- uncharged aqueous species [CoCl(OH)(H2O)3], trigonal bipyramidal, quartet: ωB97M-V/SMD//B3LYP-D4 with 12 explicit outer waters Σq_IAO(outer H2O) 0.01 e
- aqueous species Ga(C4H5NO2)(OH)(H2O)4²⁺, octahedral, singlet, ligand bound by 1 carbonyl O, protonated at amide N; ligand, in any protonation state: succinimidate: ωB97M-V/SMD//B3LYP-D4 with 12 explicit outer waters Σq_IAO(outer H2O) 0.64 e
- [Au(SO4)(H2O)]⁻(aq), linear, singlet, ligand bound by 1 sulfuryl O; ligand, in any protonation state: sulfate: ωB97M-V/SMD//B3LYP-D4 with 12 explicit outer waters Σq_IAO(outer H2O) -0.18 e
- aqueous [Si(C2H3O2)(OH)4]⁻, trigonal bipyramidal, singlet, ligand bound by 1 carboxyl O; ligand, in any protonation state: acetate: ωB97M-V/SMD//B3LYP-D4 with 12 explicit outer waters Σq_IAO(outer H2O) -0.37 e
- aqueous [Pb(HO2)(OH)(H2O)2], seesaw, singlet, ligand bound by 1 O, protonated at O; ligand, in any protonation state: peroxide: ωB97M-V/SMD//B3LYP-D4 with 12 explicit outer waters Σq_IAO(outer H2O) -0.20 e
- [Zn(C2H2N3)(H2O)5]+ in water, octahedral, singlet, ligand bound by 1 ring N; ligand, in any protonation state: 1,2,4-triazole: ωB97M-V/SMD//B3LYP-D4 with 12 explicit outer waters Σq_IAO(outer H2O) 0.26 e
- SbOF2(OH)3²⁻ (aq), octahedral, spin multiplicity 1: ωB97M-V/SMD//B3LYP-D4 with 12 explicit outer waters Σq_IAO(outer H2O) -0.52 e
- [Ni(C2H7O7P2)(H2O)5]+ in water, octahedral, triplet, ligand bound by 1 phosphoryl O, protonated at alcohol O and phosphoryl O ×3; ligand, in any protonation state: 1-hydroxyethane-1,1-diphosphonate: ωB97M-V/SMD//B3LYP-D4 with 12 explicit outer waters Σq_IAO(outer H2O) 0.41 e
- aqueous [Ru(C4H13N3)(H2O)3]³⁺, octahedral, doublet, ligand bound by 3 amine N; ligand, in any protonation state: diethylenetriamine: ωB97M-V/SMD//B3LYP-D4 with 12 explicit outer waters Σq_IAO(outer H2O) 0.63 e
- [Ru(NH3)5(OH)]+ in water, octahedral, spin multiplicity 1: ωB97M-V/SMD//B3LYP-D4 with 12 explicit outer waters Σq_IAO(outer H2O) -0.16 e
- aqueous [Ga(H2P2O7)(H2O)4]⁺, octahedral, singlet, ligand bound by 2 phosphoryl O, protonated at phosphoryl O ×2; ligand, in any protonation state: pyrophosphate: ωB97M-V/SMD//B3LYP-D4 with 12 explicit outer waters Σq_IAO(outer H2O) 0.62 e
- uncharged aqueous species [Si(C9H6NO)(OH)3], trigonal bipyramidal, singlet, ligand bound by 1 phenolic O and 1 ring N; ligand, in any protonation state: 8-hydroxyquinolinate: ωB97M-V/SMD//B3LYP-D4 with 12 explicit outer waters Σq_IAO(outer H2O) -0.05 e
- [Al(C2O4)3]³⁻(aq), octahedral, singlet, ligand bound by 6 carboxyl O; ligand, in any protonation state: oxalate: ωB97M-V/SMD//B3LYP-D4 with 12 explicit outer waters Σq_IAO(outer H2O) -0.60 e
- [Fe(C2H2N3)(H2O)5]+ in water, octahedral, quintet, ligand bound by 1 ring N; ligand, in any protonation state: 1,2,4-triazole: ωB97M-V/SMD//B3LYP-D4 with 12 explicit outer waters Σq_IAO(outer H2O) 0.23 e
- TaOF3(OH)2²⁻ (aq), octahedral, spin multiplicity 1: ωB97M-V/SMD//B3LYP-D4 with 12 explicit outer waters Σq_IAO(outer H2O) -0.42 e
- [Co(C2H8N2)(OH)(H2O)3]+ in water, octahedral, quartet, ligand bound by 2 amine N; ligand, in any protonation state: ethylenediamine: ωB97M-V/SMD//B3LYP-D4 with 12 explicit outer waters Σq_IAO(outer H2O) 0.03 e
- [Ni(C2H6NO)(H2O)4]+ in water, octahedral, triplet, ligand bound by 1 alcohol O and 1 amine N; ligand, in any protonation state: ethanolamine: ωB97M-V/SMD//B3LYP-D4 with 12 explicit outer waters (remark: a structure keeps a stray imaginary mode) Σq_IAO(outer H2O) 0.13 e
- aqueous species Ru(C3H4N2)(H2O)5²⁺, octahedral, singlet, ligand bound by 1 ring N, protonated at ring N; ligand, in any protonation state: pyrazole: ωB97M-V/SMD//B3LYP-D4 with 12 explicit outer waters Σq_IAO(outer H2O) 0.52 e
- [Cu(NH2OH)2]+ in water, linear, singlet, ligand bound by 2 amine N, protonated at O on N ×2; ligand, in any protonation state: hydroxylamine: ωB97M-V/SMD//B3LYP-D4 with 12 explicit outer waters Σq_IAO(outer H2O) 0.14 e
- [PtCl(H2O)3]+ in water, square planar, S = 0: ωB97M-V/SMD//B3LYP-D4 with 12 explicit outer waters Σq_IAO(outer H2O) 0.51 e
- aqueous species Hg(C3H4N2)(H2O)5²⁺, octahedral, singlet, ligand bound by 1 ring N, protonated at ring N; ligand, in any protonation state: imidazole: ωB97M-V/SMD//B3LYP-D4 with 12 explicit outer waters Σq_IAO(outer H2O) 0.54 e
- uncharged aqueous species [HfF2(OH)2(H2O)2], octahedral, spin multiplicity 1: ωB97M-V/SMD//B3LYP-D4 with 12 explicit outer waters Σq_IAO(outer H2O) 0.20 e
- GaF5(H2O)²⁻ (aq), octahedral, spin multiplicity 1: ωB97M-V/SMD//B3LYP-D4 with 12 explicit outer waters Σq_IAO(outer H2O) -0.37 e
- uncharged aqueous species [Ta(C4H4O5)(OH)3(H2O)], octahedral, singlet, ligand bound by 1 alcohol O and 1 carboxyl O, protonated at carboxyl O; ligand, in any protonation state: L-malate: ωB97M-V/SMD//B3LYP-D4 with 12 explicit outer waters Σq_IAO(outer H2O) 0.18 e
- aqueous [Hf(C6H5O7)(OH)2(H2O)2]⁻, capped octahedral, singlet, ligand bound by 1 alcohol O and 2 carboxyl O, protonated at carboxyl O; ligand, in any protonation state: citrate: ωB97M-V/SMD//B3LYP-D4 with 12 explicit outer waters Σq_IAO(outer H2O) -0.23 e
- aqueous [Hf(C2O4)2(H2O)4], square antiprismatic, singlet, ligand bound by 4 carboxyl O; ligand, in any protonation state: oxalate: ωB97M-V/SMD//B3LYP-D4 with 12 explicit outer waters Σq_IAO(outer H2O) 0.42 e
- [Al(C5H7O2)(OH)(H2O)3]+ in water, octahedral, singlet, ligand bound by 2 carbonyl O; ligand, in any protonation state: acetylacetonate: ωB97M-V/SMD//B3LYP-D4 with 12 explicit outer waters Σq_IAO(outer H2O) 0.27 e
- aqueous [Hf(HPO4)(H2O)6]²⁺, dodecahedral, singlet, ligand bound by 2 phosphoryl O, protonated at phosphoryl O; ligand, in any protonation state: phosphate: ωB97M-V/SMD//B3LYP-D4 with 12 explicit outer waters Σq_IAO(outer H2O) 0.78 e
- aqueous [Mn(NH3)2(OH)(H2O)3]⁺, octahedral, sextet: ωB97M-V/SMD//B3LYP-D4 with 12 explicit outer waters Σq_IAO(outer H2O) 0.08 e
- [Ge(HO2)2(OH)3]⁻(aq), trigonal bipyramidal, singlet, ligand bound by 2 O, protonated at O ×2; ligand, in any protonation state: peroxide: ωB97M-V/SMD//B3LYP-D4 with 12 explicit outer waters Σq_IAO(outer H2O) -0.10 e
- [Sc(C4H4O6)(H2O)4]+ in water, pentagonal bipyramidal, singlet, ligand bound by 1 alcohol OH and 2 carboxyl O, protonated at alcohol O and coordinated alcohol O; ligand, in any protonation state: L-tartrate: ωB97M-V/SMD//B3LYP-D4 with 12 explicit outer waters Σq_IAO(outer H2O) 0.43 e
- aqueous [Co(C2H8N2)(H2O)4]³⁺, octahedral, singlet, ligand bound by 2 amine N; ligand, in any protonation state: ethylenediamine: ωB97M-V/SMD//B3LYP-D4 with 12 explicit outer waters Σq_IAO(outer H2O) 0.71 e